{"formula": "initially unpassivated GaAs(110) with chlorine adsorbed to an areal density of 17.7 atoms/nm²", "case": "simulation cell with a 1.35 nm² cross-section parallel to the surface", "xc": "r²SCAN+rVV10", "remark": "a rebuilt layer, which a real surface needn't reach", "mean Bader charge before the modification, lifted surface As bonded to 4 Cl of the added atoms [e]": -0.63, "mean q_Bader(As) after modification, lifted surface As bonded to 4 added Cl atoms [e]": 1.38}
{"formula": "first-order saddle point on the gas-phase protolysis pathway from Pt(CH3)2(CO)2 + HBr to Pt(CH3)Br(CO)2 + CH4", "case": "singlet pathway", "xc": "ωB97X-D3(BJ)", "breaking Pt–C bond length [Å]": 2.24, "Mayer bond order (MBO) of the Pt–C bond being broken": 0.56, "breaking H–Br bond length [Å]": 1.80, "Mayer bond order (MBO) of the H–Br bond being broken": 0.49, "r_Pt–Br (forming bond) [Å]": 3.05, "MBO(Pt···Br) for the bond being formed": 0.19}
{"formula": "reaction HfCl4* + SiCl3* → HfCl3* + SiCl4* on Si-terminated HfSi(210) (axes b < c < a)", "xc": "r²SCAN+rVV10//rev-vdW-DF2", "remark": "the same calculation in rev-vdW-DF2 missed its lab check; further bonds break past the saddle; the top lies below the separated reactants or products", "transition-state energy relative to the separately adsorbed reactants [eV]": 1.84}
{"formula": "the gas-phase dissociation Si(NH2)(NMe2)2 → Si(NMe2)2 + NH2", "xc": "CCSD(T)//ωB97X-D3(BJ)", "remark": "not checked against measurements", "BDE at 0 K [eV]": 2.45}
{"formula": "hydrogen interstitial near the interface between orthorhombic HfO2(100) and amorphous SiO2", "case": "1.0 Å deep in the amorphous SiO2 measured from interface #2, number of bonds: 1 to O for charge +1 e, 1 to Hf and 1 to Si for charge -1 e", "xc": "HSE06", "remark": "one site in one model; this method missed its lab check; includes rebonding", "mass-weighted displacement ΔQ between charge states +1 and -1 [amu^½ Å]": 10.3}
{"formula": "cubic yttrium oxide", "sg": "Ia-3", "case": "Al-Si pair (Al(Y)–Si(Y)), charge 0, spin 1/2, on the Y site with 6 O at a mean 2.28 Å and the Y site with 6 O at a mean 2.28 Å, about C1 symmetry, nucleus: O with 4 Y at 2.22 to 2.30 Å, 4.18 Å from the atom with the most spin", "xc": "r²SCAN on HSE06 geometries", "remark": "this charge is never the stable one", "Voronoi spin population of the atom [electrons]": 0.059}
{"formula": "the first transition state in the aqueous oxidation of the Ge-Si bond of GeH(SiH3)(OH)-SiH3 (a cluster model of SiGe) by H2O2 with HF", "case": "3 further explicit waters, etchant at 1 mol/L, its parts already together, multistep oxidation; at this point: Si-F forms and 2 H transfers", "xc": "B3LYP-D4/C-PCM", "length of the Ge–Si bond to the leaving group [Å]": 2.399, "magnitude of the imaginary vibrational frequency [cm⁻¹]": 108}
{"formula": "pseudomorphic Al0.25Ga0.75N/GaN(0001)", "case": "N atom (bonded to 1 Al at 1.90 Å and 3 Ga at 1.94 to 1.98 Å; 3.2 Å from the defect's centre; 1.0 Å into the Al0.25Ga0.75N from the interface at the Ga face (0001) of GaN) at an N vacancy (charge +1; 1.0 Å into the Al0.25Ga0.75N from the interface at the Ga face (0001) of GaN) in a stack", "xc": "r²SCAN ΔSCF on HSE06 geometries", "remark": "atoms' shifts narrowly missed their lab check; one small model of the interface; the alloy is an ordered stand-in; includes this model's interface dipole", "N 1s XPS chemical shift relative to the average binding energy inside defect-free GaN [eV]": 0.40}
{"formula": "magnesium oxide (MgO)", "case": "F-N pair (F(O)–N(O)), charge +1, spin 1/2, about C2 symmetry, nucleus: Mg with 5 O at 2.05 to 2.11 Å and 1 N at 2.17 Å, 2.17 Å from the atom with the most spin, mean of 2 alike", "xc": "PBEsol on HSE06 geometries", "²⁵Mg nuclear quadrupole coupling constant [MHz]": 0.85, "Voronoi spin population of the atom [electrons]": 0.029}
{"formula": "amorphous-phase Ga2O3", "case": "Ga atom (bonded to 4 O; 3.00 Å from the defect) at an O vacancy holding one H (charge -1; as H on metal; the missing O was bonded to 3 Ga; nearest metals Ga at 1.7 Å, Ga at 1.9 Å, Ga at 2.1 Å, Ga at 3.1 Å and Ga at 3.3 Å)", "xc": "r²SCAN", "remark": "not checked against measurements; a learned potential made the glass; metals trap two of the electrons; includes a lasting rearrangement of the glass; without the cell's charged background, about 0.2 eV higher per unit of positive charge; with the core hole its sign may differ", "Ga 1s BE shift (initial state only) vs. mean Ga BE of the defect-free film [eV]": 0.20, "ΔEB(Ga 1s, initial state) with respect to the same site in the defect-free cell [eV]": -0.01}
{"formula": "one Au adatom on monolayer WS2 stretched biaxially by 3%", "xc": "rev-vdW-DF2", "remark": "the same calculation in r2SCAN+rVV10 missed its lab check on metal adatoms", "atomic adsorption energy with respect to the isolated atom (negative means binding) [eV]": -0.839}
{"formula": "c-boron nitride", "case": "Si-vacancy pair (Si(B)–V(B)), charge +1, spin 3/2, about Cs symmetry, nucleus: Si with 4 N at 1.65 to 1.71 Å, part of the defect, 4.03 Å from the atom with the most spin", "xc": "HSE06", "Voronoi spin population of the atom [electrons]": 0.002, "site-projected net spin of s character (PAW sphere) [electrons]": -0.001, "p-orbital spin population in the atom's PAW sphere [electrons]": -0.002, "integrated d spin density inside the atomic PAW sphere [electrons]": 0.005}
{"formula": "monoclinic zirconia", "sg": "P21/c", "case": "Mg-vacancy pair (Mg(Zr)–V(O)), charge +1, spin 1/2, on the O site with 3 Zr at a mean 2.09 Å, about C1 symmetry, nucleus: Zr with 7 O at 2.03 to 2.27 Å, 2.21 Å from the atom with the most spin", "xc": "DD-PBE0 on HSE06 geometries", "remark": "this charge is never the stable one; the isotropic part is numerically unsure by about 3 MHz; the isotropic part lacks core polarization", "a_iso(⁹¹Zr) [MHz]": 9.21}
{"formula": "monoclinic HfO2", "sg": "P21/c", "case": "N on O's site next to interstitial Li, charge +1, spin 1/2, on the O site with 3 Hf at a mean 2.08 Å, about C1 symmetry, nucleus: Hf with 6 O at 2.05 to 2.24 Å and 1 N at 2.14 Å, 2.14 Å from the atom with the most spin", "xc": "r²SCAN on HSE06 geometries", "remark": "this charge is never the stable one; the isotropic part lacks core polarization", "Hf-177 isotropic HFCC [MHz]": -14.6, "dipolar ¹⁷⁷Hf hyperfine coupling constant T (A∥ = a_iso + 2T) [MHz]": 1.52}
{"formula": "initially bare rutile SnO2(110), after replacing 1.6 O per nm² by S", "case": "simulation cell with a 1.29 nm² cross-section parallel to the surface", "xc": "r²SCAN+rVV10", "remark": "sensitive to the slab's thickness", "vacuum level shift relative to the unmodified surface, referenced to the electrostatic potential deep in the slab [eV]": 0.07}
{"formula": "tetragonal titanium trialuminide (TiAl3)", "sg": "I4/mmm", "case": "interstitial Br (Br(i)) diffusion, ground state Br_Al with the Al atom pushed out, slow axis [001]", "xc": "r²SCAN + harmonic transition-state theory", "remark": "not checked against measurements; one saddle of the network is mostly a move of host atoms, with an assumed prefactor; most of the impurity would be trapped at vacancies, so a measured diffusivity would be lower", "log10 of the diffusion coefficient in m²/s at 100 °C": -25.4, "log10 of the diffusion coefficient in m²/s at 400 °C": -17.5, "log10 of the diffusion coefficient in m²/s at 800 °C": -13.9, "diffusion Ea (local Arrhenius slope, 400 °C) [eV]": 1.30, "log₁₀[D₀/(m² s⁻¹)] at 400 °C": -7.8}